CsNaZnO2 (cesium sodium zinc oxide) in C2/c, monoclinic by optB88-vdW (remark: doubtful: it includes the strain energy of another functional's geometry) → ΔH_f -1.59 eV/atom